Relaxed structures from a DFT study of Ni on Ga's site at the Ga core of the 30° Shockley partial in GaP (F-43m)

They can include metastable forms and reference structures, such as a clean host or a free molecule. Learned potentials proposed many of the starting structures, and made any amorphous part.

The defect in the dipole's cell (Ga287NiP288, charge +2, net moment 1 μB), relaxed in r2SCAN:
576
Lattice="20.6184 -18.908 0.9328 19.5518 18.908 -0.8187 0 0 15.4207" pbc="T T T"
P 12.014 9.038 -0.341
Ga 27.622 9.826 -0.273
P 16.533 5.896 -0.172
Ga 25.435 6.682 -0.183
P 18.737 9.034 -0.159
P 25.41 9.034 -0.197
Ga 14.257 9.82 -0.229
Ga 20.964 9.816 -0.152
P 14.28 12.191 -0.214
P 21.073 2.742 -0.052
Ga 16.599 3.539 -0.104
Ga 23.283 3.534 -0.071
P 23.223 5.89 -0.134
Ga 18.763 6.675 -0.139
P 20.966 12.176 -0.126
Ga 16.523 12.97 -0.14
Ga 23.187 12.959 -0.15
P 16.579 15.336 -0.066
P 23.208 15.318 -0.083
Ga 18.825 16.133 -0.036
P 12.473 -0.443 0.141
P 18.979 -0.398 0.076
Ga 14.63 0.395 0.058
Ga 21.194 0.386 0.068
Ga 27.947 0.437 0.061
Ga 12.495 -2.808 0.276
Ga 25.84 -2.75 0.259
P 28.168 -6.68 0.397
Ga 10.316 -6.057 0.446
P 30.422 -3.459 0.414
Ga 30.402 -5.855 0.492
P 10.347 -3.744 0.452
P 8.071 -6.742 0.568
Ga 5.861 -2.792 0.681
Ga 32.694 -2.723 0.77
P 5.901 -0.416 0.815
Ga 3.752 0.422 0.916
P 39.607 -0.404 1.04
P 32.842 -0.353 1.055
Ga 37.402 0.404 1.087
P 4.057 2.769 1.145
Ga 6.329 3.537 1.214
P 6.384 5.899 1.317
Ga 33.166 3.629 1.407
P 33.205 5.969 1.458
Ga 8.639 6.652 1.502
P 9.212 -0.604 1.611
P 10.986 2.693 1.625
P 30.99 2.787 1.609
Ga 28.764 6.723 1.621
P 28.749 9.067 1.635
Ga 10.892 9.845 1.562
Ga 13.214 3.526 1.736
P 13.162 5.888 1.661
P 26.561 5.91 1.736
Ga 15.399 6.675 1.739
P 15.383 9.04 1.712
Ga 24.297 9.815 1.738
P 17.727 2.747 1.848
Ga 26.602 3.556 1.793
P 19.884 5.889 1.798
Ga 22.105 6.674 1.791
P 22.078 9.031 1.773
Ga 17.619 9.82 1.764
P 17.632 12.184 1.788
P 24.293 12.17 1.76
Ga 19.864 12.969 1.81
P 24.408 2.745 1.86
Ga 19.948 3.532 1.862
P 19.912 15.331 1.883
Ga 22.141 16.129 1.871
P 15.658 -0.4 2.038
P 22.345 -0.403 1.999
P 29.105 -0.318 2.02
Ga 11.304 0.37 1.994
Ga 17.869 0.392 2.002
Ga 24.556 0.389 1.977
Ni 31.1 0.619 1.987
P 18.008 -16.138 2.096
Ga 20.238 -15.34 2.071
P 20.242 -3.541 2.115
Ga 15.782 -2.757 2.135
Ga 22.465 -2.761 2.124
P 20.298 -12.98 2.153
Ga 15.875 -12.171 2.205
Ga 22.533 -12.195 2.169
P 15.872 -9.819 2.236
P 22.555 -9.831 2.201
Ga 24.792 -9.052 2.248
Ga 18.095 -9.037 2.197
P 18.072 -6.681 2.185
P 24.789 -6.684 2.227
Ga 20.297 -5.9 2.175
P 13.576 -3.56 2.22
P 27.002 -3.521 2.219
Ga 13.615 -5.918 2.259
Ga 27.027 -5.896 2.299
Ga 9.189 -2.891 2.303
Ga 29.236 -2.684 2.278
P 29.278 -9.874 2.396
Ga 11.42 -9.069 2.365
P 11.406 -6.722 2.394
P 31.528 -6.678 2.449
Ga 6.956 -5.962 2.507
Ga 33.776 -5.918 2.634
P 6.973 -3.611 2.555
Ga 7.209 0.388 2.623
P 33.821 -3.542 2.699
Ga 36.083 -2.772 2.796
P 2.718 -0.409 2.846
Ga 0.521 0.405 2.892
P 36.242 -0.4 2.984
Ga 34.049 0.448 2.989
P 7.498 2.705 3.13
P 34.252 2.796 3.294
Ga 32.102 6.73 3.408
Ga 9.78 3.438 3.478
Ga 29.873 3.642 3.502
P 9.774 5.829 3.46
P 29.878 5.977 3.538
P 12.014 9.036 3.515
Ga 12.013 6.655 3.563
Ga 14.254 9.823 3.626
Ga 27.632 9.834 3.576
P 14.273 12.197 3.641
P 14.352 2.74 3.706
P 27.712 2.777 3.728
P 16.528 5.889 3.683
P 23.229 5.892 3.718
Ga 18.759 6.673 3.716
Ga 25.441 6.689 3.667
P 18.738 9.034 3.694
P 25.416 9.042 3.656
Ga 20.966 9.819 3.703
P 20.977 12.182 3.727
Ga 16.517 12.971 3.714
Ga 23.202 12.97 3.703
P 21.079 2.744 3.8
Ga 16.589 3.528 3.754
Ga 23.287 3.536 3.778
P 16.566 15.338 3.788
P 23.252 15.334 3.768
Ga 18.809 16.131 3.819
P 19.016 -0.401 3.923
P 25.658 -0.406 3.94
Ga 14.478 0.39 3.935
Ga 21.222 0.389 3.912
Ga 27.842 0.422 3.86
P 21.33 -16.138 3.993
Ga 16.922 -15.328 4.04
Ga 23.572 -15.342 4.011
Ga 19.12 -2.758 4.033
P 12.234 -0.419 4.038
P 16.966 -12.97 4.119
P 23.64 -12.983 4.099
Ga 19.193 -12.185 4.089
P 19.204 -9.826 4.122
Ga 21.434 -9.045 4.124
P 21.418 -6.685 4.111
Ga 16.958 -5.903 4.115
Ga 23.65 -5.909 4.139
P 16.907 -3.547 4.059
P 23.601 -3.547 4.074
Ga 12.442 -2.772 4.135
Ga 25.83 -2.763 4.11
Ga 25.884 -12.207 4.167
P 25.914 -9.839 4.189
Ga 14.763 -9.046 4.176
P 14.741 -6.694 4.17
P 12.547 -9.841 4.259
Ga 28.157 -9.062 4.297
P 28.167 -6.68 4.253
Ga 10.261 -5.899 4.309
Ga 30.405 -5.869 4.346
P 10.223 -3.51 4.322
P 30.423 -3.474 4.266
P 8.063 -6.722 4.422
Ga 5.933 -2.793 4.529
Ga 32.691 -2.769 4.628
P 6.178 -0.425 4.625
Ga 3.931 0.395 4.737
P 32.946 -0.394 4.932
P 39.548 -0.406 4.898
Ga 37.35 0.411 4.942
P 4.087 2.756 4.989
Ga 6.347 3.526 5.054
P 6.393 5.893 5.16
Ga 30.947 0.641 5.337
Ga 33.209 3.638 5.253
P 33.208 5.974 5.321
Ga 8.643 6.651 5.349
Ga 10.893 9.843 5.418
P 10.945 2.669 5.505
P 30.98 2.923 5.455
P 13.151 5.871 5.52
Ga 28.756 6.727 5.482
P 28.748 9.07 5.488
Ga 13.195 3.502 5.601
Ga 26.591 3.562 5.645
P 26.555 5.913 5.593
Ga 15.392 6.665 5.594
Ga 22.106 6.672 5.644
P 15.38 9.032 5.563
P 22.077 9.029 5.627
Ga 17.617 9.816 5.617
Ga 24.295 9.811 5.592
P 17.634 12.181 5.638
P 24.288 12.164 5.62
P 17.731 2.747 5.699
P 24.4 2.747 5.718
Ga 19.951 3.532 5.713
P 19.886 5.889 5.651
Ga 19.867 12.968 5.66
P 19.917 15.332 5.726
Ga 22.147 16.134 5.71
P 15.677 -0.405 5.834
Ga 17.882 0.392 5.822
Ga 24.53 0.393 5.848
Ga 20.229 -15.338 5.929
P 22.327 -0.405 5.864
P 28.974 -0.392 5.858
P 17.996 -16.136 5.954
P 20.292 -12.979 6.009
Ga 22.526 -12.191 6.025
P 18.07 -6.681 6.046
Ga 20.295 -5.901 6.033
P 13.579 -3.566 6.041
P 20.239 -3.543 5.975
Ga 15.784 -2.762 5.974
Ga 22.461 -2.763 5.982
Ga 11.178 0.361 6.043
Ga 15.878 -12.167 6.063
P 15.872 -9.816 6.097
P 22.55 -9.83 6.056
Ga 24.788 -9.055 6.106
Ga 18.095 -9.037 6.055
P 24.783 -6.689 6.083
Ga 13.619 -5.922 6.098
P 26.988 -3.537 6.077
Ga 29.231 -2.753 6.138
P 29.28 -9.874 6.249
Ga 11.42 -9.072 6.186
P 11.409 -6.728 6.184
Ga 27.02 -5.909 6.157
P 31.528 -6.68 6.308
Ga 6.95 -5.973 6.373
P 6.949 -3.627 6.448
Ga 9.158 -2.889 6.371
Ga 33.776 -5.918 6.496
P 33.817 -3.541 6.571
P 2.746 -0.402 6.633
Ga 36.083 -2.774 6.657
Ga 0.541 0.406 6.695
Ga 7.08 0.405 6.676
P 36.233 -0.402 6.862
Ga 34.047 0.453 6.943
P 7.461 2.733 7.006
P 9.155 -0.598 7.057
P 34.239 2.802 7.165
Ga 9.757 3.458 7.346
P 9.766 5.841 7.318
Ga 32.096 6.748 7.271
Ga 29.856 3.638 7.423
P 29.876 5.976 7.399
Ga 12.01 6.656 7.419
P 12.015 9.036 7.369
Ga 27.622 9.825 7.43
P 16.534 5.895 7.537
Ga 25.433 6.683 7.527
P 18.738 9.034 7.549
P 25.41 9.034 7.512
Ga 14.258 9.818 7.479
P 14.282 12.189 7.493
P 14.376 2.739 7.559
P 27.698 2.782 7.583
Ga 16.6 3.539 7.606
Ga 23.28 3.534 7.639
P 23.222 5.89 7.575
Ga 18.764 6.675 7.57
Ga 20.964 9.816 7.558
P 20.966 12.176 7.582
Ga 16.525 12.967 7.567
Ga 23.187 12.959 7.559
P 16.583 15.333 7.637
P 23.208 15.318 7.625
P 21.071 2.742 7.657
Ga 18.829 16.132 7.67
P 21.338 -16.139 7.838
P 18.977 -0.399 7.783
P 25.657 -0.405 7.792
Ga 14.631 0.395 7.768
Ga 21.191 0.386 7.773
Ga 27.837 0.441 7.754
Ga 16.918 -15.329 7.901
Ga 23.581 -15.346 7.854
P 23.643 -12.986 7.946
Ga 19.192 -12.188 7.946
P 16.89 -3.54 7.916
P 23.598 -3.548 7.929
Ga 19.107 -2.756 7.889
P 12.474 -0.443 7.852
P 16.965 -12.972 7.977
Ga 25.889 -12.217 8.016
P 19.205 -9.829 7.978
P 25.915 -9.847 8.042
Ga 14.754 -9.038 8.033
Ga 21.433 -9.047 7.981
P 14.727 -6.684 8.028
P 21.418 -6.687 7.967
Ga 16.948 -5.898 7.971
Ga 23.648 -5.91 7.996
Ga 12.496 -2.808 7.986
Ga 25.826 -2.765 7.97
P 12.529 -9.812 8.116
P 28.165 -6.685 8.11
P 30.423 -3.476 8.133
Ga 28.158 -9.068 8.153
Ga 10.316 -6.058 8.156
Ga 30.405 -5.873 8.206
P 10.347 -3.744 8.162
P 8.071 -6.742 8.275
Ga 5.862 -2.793 8.39
Ga 32.692 -2.741 8.502
P 5.901 -0.416 8.522
Ga 3.752 0.422 8.621
P 39.615 -0.404 8.738
P 32.887 -0.371 8.848
Ga 37.414 0.406 8.783
P 4.057 2.769 8.854
Ga 6.329 3.536 8.924
P 6.384 5.898 9.027
Ga 33.191 3.639 9.13
P 33.208 5.975 9.175
Ga 8.639 6.65 9.212
P 9.211 -0.604 9.321
P 10.986 2.693 9.335
P 30.972 2.92 9.344
Ga 28.75 6.745 9.337
P 28.744 9.083 9.344
Ga 10.893 9.839 9.274
Ga 13.215 3.525 9.446
P 13.162 5.887 9.371
P 26.555 5.913 9.449
Ga 15.4 6.674 9.449
P 15.384 9.038 9.42
Ga 24.297 9.815 9.449
Ga 26.591 3.56 9.52
P 19.885 5.889 9.508
Ga 22.106 6.673 9.503
P 22.078 9.031 9.483
Ga 17.62 9.818 9.473
P 17.634 12.182 9.497
P 24.293 12.17 9.47
Ga 19.866 12.968 9.519
P 17.728 2.747 9.559
P 24.399 2.747 9.574
Ga 19.949 3.531 9.574
P 19.913 15.331 9.591
Ga 22.142 16.129 9.58
P 15.66 -0.399 9.749
P 22.323 -0.406 9.711
P 28.92 -0.398 9.715
Ga 11.304 0.37 9.704
Ga 17.872 0.393 9.713
Ga 24.523 0.392 9.699
Ga 30.972 0.642 9.736
P 18.01 -16.138 9.804
Ga 20.24 -15.341 9.78
P 20.237 -3.543 9.826
Ga 15.783 -2.757 9.845
Ga 22.459 -2.764 9.837
P 20.297 -12.981 9.863
Ga 15.877 -12.166 9.919
Ga 22.531 -12.198 9.879
P 15.872 -9.816 9.947
P 22.551 -9.836 9.911
Ga 18.095 -9.037 9.908
P 18.07 -6.681 9.896
P 24.78 -6.694 9.938
Ga 20.294 -5.901 9.886
P 13.577 -3.559 9.931
P 26.978 -3.544 9.934
Ga 24.788 -9.059 9.959
Ga 13.616 -5.916 9.97
Ga 27.016 -5.913 10.012
Ga 9.189 -2.891 10.013
Ga 29.213 -2.75 9.995
P 29.278 -9.876 10.107
Ga 11.42 -9.065 10.077
P 11.406 -6.72 10.104
P 31.532 -6.684 10.163
Ga 6.957 -5.964 10.216
Ga 33.784 -5.93 10.345
P 6.973 -3.612 10.265
Ga 7.207 0.387 10.333
P 33.838 -3.559 10.412
Ga 36.103 -2.784 10.507
P 2.722 -0.41 10.552
Ga 0.527 0.405 10.597
P 36.321 -0.418 10.696
Ga 34.151 0.407 10.75
P 7.498 2.705 10.84
P 34.261 2.776 11.008
Ga 32.102 6.736 11.127
Ga 9.779 3.437 11.188
P 9.774 5.828 11.171
P 12.014 9.034 11.227
Ga 29.858 3.706 11.275
P 29.864 6.022 11.256
Ga 12.012 6.653 11.275
Ga 14.256 9.817 11.337
Ga 27.63 9.838 11.292
P 14.353 2.74 11.416
P 27.714 2.772 11.439
P 16.528 5.889 11.394
P 23.229 5.893 11.432
Ga 18.759 6.673 11.427
Ga 25.44 6.69 11.384
P 18.738 9.034 11.405
P 25.415 9.044 11.368
Ga 20.966 9.819 11.414
P 14.278 12.188 11.353
P 20.976 12.182 11.438
Ga 16.521 12.964 11.427
Ga 23.202 12.97 11.414
P 21.078 2.744 11.513
Ga 16.589 3.529 11.465
Ga 23.286 3.536 11.497
P 16.575 15.329 11.502
P 23.251 15.334 11.479
Ga 18.815 16.128 11.531
P 19.015 -0.4 11.638
Ga 14.479 0.39 11.646
Ga 21.221 0.389 11.634
Ga 27.794 0.407 11.626
P 21.331 -16.138 11.702
Ga 23.573 -15.343 11.721
Ga 19.12 -2.757 11.746
P 12.235 -0.419 11.748
P 25.62 -0.409 11.656
Ga 16.925 -15.331 11.752
P 16.968 -12.973 11.829
P 23.64 -12.983 11.809
Ga 19.194 -12.187 11.8
P 19.203 -9.828 11.832
Ga 21.432 -9.047 11.835
P 21.415 -6.687 11.822
Ga 16.958 -5.902 11.826
P 23.593 -3.551 11.786
P 16.907 -3.546 11.77
Ga 12.442 -2.771 11.845
Ga 25.82 -2.765 11.829
Ga 25.884 -12.207 11.878
P 25.914 -9.84 11.9
Ga 14.764 -9.042 11.888
P 14.742 -6.691 11.881
Ga 23.645 -5.912 11.851
P 12.549 -9.835 11.971
Ga 28.158 -9.062 12.008
P 28.169 -6.681 11.964
Ga 10.26 -5.897 12.02
P 10.222 -3.509 12.032
P 30.434 -3.473 11.976
P 8.062 -6.719 12.134
Ga 30.409 -5.868 12.056
Ga 5.933 -2.794 12.24
Ga 32.718 -2.768 12.336
P 6.176 -0.426 12.336
Ga 3.928 0.394 12.449
P 39.577 -0.41 12.612
P 33.027 -0.414 12.656
Ga 37.389 0.408 12.662
Ga 30.977 0.634 12.684
P 4.086 2.756 12.701
Ga 6.346 3.525 12.765
P 6.393 5.893 12.871
Ga 33.207 3.629 12.964
P 33.213 5.969 13.03
P 30.994 2.901 13.144
Ga 8.643 6.652 13.06
Ga 10.893 9.846 13.128
P 10.944 2.669 13.215
P 13.151 5.871 13.231
Ga 28.754 6.736 13.212
P 28.746 9.077 13.207
Ga 13.195 3.502 13.311
P 26.557 5.911 13.306
Ga 15.392 6.665 13.305
P 15.381 9.032 13.276
P 22.076 9.03 13.339
Ga 17.618 9.815 13.329
Ga 24.295 9.812 13.305
P 24.287 12.165 13.332
P 17.731 2.747 13.411
P 24.405 2.747 13.433
Ga 19.951 3.532 13.427
Ga 26.6 3.557 13.364
P 19.885 5.889 13.362
Ga 22.106 6.673 13.356
P 17.634 12.18 13.353
Ga 19.867 12.968 13.372
P 19.917 15.331 13.441
Ga 22.147 16.134 13.423
P 15.677 -0.405 13.546
P 29.04 -0.362 13.525
Ga 17.882 0.392 13.536
Ga 20.232 -15.337 13.64
P 22.333 -0.403 13.586
Ga 24.54 0.392 13.583
P 18.003 -16.136 13.665
P 20.295 -12.978 13.72
Ga 22.528 -12.19 13.736
Ga 20.296 -5.9 13.745
P 20.24 -3.542 13.688
Ga 15.784 -2.761 13.685
Ga 22.462 -2.761 13.697
Ga 15.879 -12.167 13.773
P 15.874 -9.816 13.807
P 22.552 -9.829 13.766
Ga 24.79 -9.052 13.816
Ga 18.096 -9.036 13.766
P 18.071 -6.68 13.757
P 24.786 -6.686 13.793
Ga 13.619 -5.921 13.809
P 13.579 -3.564 13.752
P 26.997 -3.529 13.784
Ga 29.235 -2.718 13.834
Ga 11.178 0.362 13.754
Ga 11.419 -9.069 13.898
P 11.409 -6.725 13.895
Ga 27.023 -5.9 13.865
P 29.28 -9.874 13.96
P 31.529 -6.676 14.02
Ga 6.95 -5.973 14.087
Ga 9.157 -2.888 14.082
Ga 33.779 -5.923 14.205
P 6.949 -3.627 14.16
P 33.828 -3.552 14.279
Ga 36.09 -2.774 14.368
P 2.748 -0.402 14.35
Ga 0.544 0.405 14.417
Ga 7.079 0.405 14.387
P 36.268 -0.405 14.57
Ga 34.08 0.435 14.648
P 7.46 2.733 14.717
P 9.154 -0.597 14.768
P 34.245 2.792 14.874
P 9.766 5.841 15.028
Ga 32.095 6.746 14.976
Ga 9.756 3.458 15.057
Ga 29.899 3.596 15.14
P 29.887 5.949 15.106
Ga 12.009 6.658 15.13
P 14.375 2.739 15.27
P 27.722 2.777 15.289
P 25.727 -0.391 15.505
P 21.338 -16.139 15.551
Ga 16.916 -15.331 15.611
Ga 23.581 -15.345 15.566
P 16.891 -3.54 15.627
P 23.61 -3.54 15.639
Ga 19.108 -2.755 15.6
P 16.968 -12.973 15.685
P 23.644 -12.984 15.657
Ga 19.194 -12.186 15.657
Ga 25.89 -12.215 15.727
P 19.207 -9.827 15.688
Ga 14.754 -9.039 15.743
Ga 21.436 -9.044 15.692
P 14.728 -6.684 15.739
P 21.423 -6.683 15.677
Ga 16.948 -5.898 15.682
Ga 23.654 -5.903 15.706
P 12.53 -9.813 15.824
P 25.917 -9.844 15.753
Ga 28.159 -9.063 15.862
